First-principles data

At the r2SCAN+rVV10 level, MgHgSe2 (P3m1) shows a Hg-site V_zz of -1.35 ×10²¹ V/m² and an EFG asymmetry (Hg) of 0.00.

At the r2SCAN meta-GGA level, the Sc-Ni-Ir compound Sc4Ni3Ir (Pmmm, no. 47) shows an Ir-site V_zz of -5.90 ×10²¹ V/m², an EFG asymmetry (Ir) of 0.54, an Ir quadrupolar coupling magnitude of 116 MHz and a highest zero-field quadrupole resonance frequency of the Ir nuclei of 61.0 MHz.

According to r2SCAN meta-GGA, the Pd-Pt-Zn compound Pd2PtZn3 (P4/mmm, no. 123) has a Pt-site V_zz of 14.5 ×10²¹ V/m² and an EFG asymmetry (Pt) of 0.00.

According to r2SCAN meta-GGA, Sc4AuC2S (P-6m2, no. 187) has an Au-site V_zz of 3.64 ×10²¹ V/m², an EFG asymmetry (Au) of 0.00, an Au quadrupolar coupling magnitude of 48.1 MHz and a highest zero-field quadrupole resonance frequency of the Au nuclei of 24.1 MHz.

At the r2SCAN meta-GGA level, the Nb-V-Ni-Ir compound NbVNiIr (Pmmm, no. 47) shows an Ir-site V_zz of -3.95 ×10²¹ V/m², an EFG asymmetry (Ir) of 0.35, an Ir quadrupolar coupling magnitude of 78.0 MHz and a highest zero-field quadrupole resonance frequency of the Ir nuclei of 39.8 MHz.

According to r2SCAN meta-GGA, the Au-In-Sn compound Au2InSn3 (Ibam, no. 72) has an Au-site V_zz of -3.35 ×10²¹ V/m², an EFG asymmetry (Au) of 0.06, an Au quadrupolar coupling magnitude of 44.3 MHz and a highest zero-field quadrupole resonance frequency of the Au nuclei of 22.1 MHz.

According to r2SCAN meta-GGA, the Ta-Ir-Al compound TaIr5Al4 (P4/mmm, no. 123) has a Ta-site V_zz of 1.94 ×10²¹ V/m², a Ta quadrupolar coupling magnitude of 148 MHz and a highest zero-field quadrupole resonance frequency of the Ta nuclei of 31.8 MHz.

At the r2SCAN meta-GGA level, the La-Pt-Au compound La4Pt2Au (I41/amd, no. 141) shows an Au-site V_zz of -16.3 ×10²¹ V/m², an EFG asymmetry (Au) of 0.00, an Au quadrupolar coupling magnitude of 216 MHz and a highest zero-field quadrupole resonance frequency of the Au nuclei of 108 MHz.

At the r2SCAN+rVV10 level, thallium mercury gallium chloride (TlHgGaCl4) (C2/m, no. 12) shows a Hg-site V_zz of -2.61 ×10²¹ V/m², an EFG asymmetry (Hg) of 0.41, a Hg quadrupolar coupling magnitude of 24.5 MHz and a highest zero-field quadrupole resonance frequency of the Hg nuclei of 12.6 MHz.

According to r2SCAN meta-GGA, the Ti-Pt-Au compound TiPtAu (P4/nmm, no. 129) has an Au-site V_zz of -17.1 ×10²¹ V/m², an EFG asymmetry (Au) of 0.00, an Au quadrupolar coupling magnitude of 226 MHz and a highest zero-field quadrupole resonance frequency of the Au nuclei of 113 MHz.

According to r2SCAN meta-GGA, the La-Ir-Ga compound La3Ir2Ga3 (C2/m, no. 12) has an Ir-site V_zz of 51.9 ×10²¹ V/m², an EFG asymmetry (Ir) of 0.46, an Ir quadrupolar coupling magnitude of 1025 MHz and a highest zero-field quadrupole resonance frequency of the Ir nuclei of 530 MHz.

According to r2SCAN meta-GGA, the Pt-Au-In compound PtAuIn4 (P4/mmm, no. 123) has a Pt-site V_zz of 1.33 ×10²¹ V/m², an EFG asymmetry (Pt) of 0.00, an Au-site V_zz of -1.29 ×10²¹ V/m², an EFG asymmetry (Au) of 0.00, an Au quadrupolar coupling magnitude of 17.1 MHz and a highest zero-field quadrupole resonance frequency of the Au nuclei of 8.53 MHz.

At the r2SCAN+rVV10 level, RbTlHg2Cl6 (C2/c) shows a Hg-site V_zz of -48.0 ×10²¹ V/m², an EFG asymmetry (Hg) of 0.12, a Hg quadrupolar coupling magnitude of 449 MHz and a highest zero-field quadrupole resonance frequency of the Hg nuclei of 225 MHz.

At the r2SCAN meta-GGA level, the Mg-Ir-Cu compound Mg3Ir2Cu (Cmmm, no. 65) shows an Ir-site V_zz of -4.78 ×10²¹ V/m², an EFG asymmetry (Ir) of 0.24, an Ir quadrupolar coupling magnitude of 94.4 MHz and a highest zero-field quadrupole resonance frequency of the Ir nuclei of 47.6 MHz.

According to r2SCAN meta-GGA, the Sc-Pt-Ga compound Sc3Pt2Ga3 (P-62m, no. 189) has a Pt-site V_zz of 26.6 ×10²¹ V/m² and an EFG asymmetry (Pt) of 0.00.

At the r2SCAN meta-GGA level, Ce2GeNbN5 (Cmc21, no. 36) shows a Ge-site V_zz of 7.72 ×10²¹ V/m², an EFG asymmetry (Ge) of 0.21, a Ge quadrupolar coupling magnitude of 36.6 MHz, a highest zero-field quadrupole resonance frequency of the Ge nuclei of 6.07 MHz, a Nb-site V_zz of 5.00 ×10²¹ V/m² and an EFG asymmetry (Nb) of 0.05.

According to r2SCAN meta-GGA, the Ti-W-Pt compound Ti2WPt (P4/mmm, no. 123) has a Pt-site V_zz of -27.8 ×10²¹ V/m² and an EFG asymmetry (Pt) of 0.00.

According to r2SCAN meta-GGA, the Pt-Au compound PtAu (Cmmm, no. 65) has a Pt-site V_zz of -7.58 ×10²¹ V/m², an EFG asymmetry (Pt) of 0.07, an Au-site V_zz of 3.82 ×10²¹ V/m², an EFG asymmetry (Au) of 0.45, an Au quadrupolar coupling magnitude of 50.6 MHz and a highest zero-field quadrupole resonance frequency of the Au nuclei of 26.1 MHz.

According to r2SCAN meta-GGA, strontium gold arsenide (SrAuAs2) (Cmcm, no. 63) has an Au-site V_zz of -11.7 ×10²¹ V/m² and an EFG asymmetry (Au) of 0.95.

At the r2SCAN meta-GGA level, the Zr-Rh-Pd-Au compound ZrRhPdAu (Pmmm, no. 47) shows an Au-site V_zz of 9.14 ×10²¹ V/m² and an EFG asymmetry (Au) of 0.98.

According to r2SCAN meta-GGA, calcium rhodium iridium phosphide (CaRhIrP2) (P3221, no. 154) has an Ir-site V_zz of 14.6 ×10²¹ V/m², an EFG asymmetry (Ir) of 0.51, an Ir quadrupolar coupling magnitude of 288 MHz and a highest zero-field quadrupole resonance frequency of the Ir nuclei of 150 MHz.

According to r2SCAN meta-GGA, the Hf-Ir-Pd compound HfIr2Pd (P4/mmm, no. 123) has a Hf-site V_zz of -6.81 ×10²¹ V/m², a Hf quadrupolar coupling magnitude of 555 MHz, a highest zero-field quadrupole resonance frequency of the Hf nuclei of 119 MHz, an Ir-site V_zz of 8.19 ×10²¹ V/m² and an EFG asymmetry (Ir) of 0.39.

At the r2SCAN meta-GGA level, MoNi2Ir (Pnma) shows an Ir-site V_zz of -5.41 ×10²¹ V/m² and an EFG asymmetry (Ir) of 0.69.

At the r2SCAN meta-GGA level, the Y-Rh-Ir-Zn compound Y2RhIrZn (Imm2, no. 44) shows an Ir-site V_zz of -33.7 ×10²¹ V/m² and an EFG asymmetry (Ir) of 0.80.